Crystal & Symmetry & Case & Method & a [Å] & Cell length b [Å] & Cell length c [Å] & Average of the 12 shortest interatomic distances from the doping site [Å] & Atomic volume change ΔΩ/Ω$_0$ [%] \\
\hline
Pt$_4$Pd$_5$In$_4$ & P$\bar{1}$ & Al-on-In substitution (AlIn), site fraction 1/8 & r²SCAN & 4.097 & 7.449 & 7.476 & 2.817 & -1.279 \\